First-principles data

triclinic Cd$_{8}$CuAg$_{15}$Si$_{8}$S$_{32}$(100) (P1, no. 1) / DFT-r2SCAN / surface energy 0.28 J/m2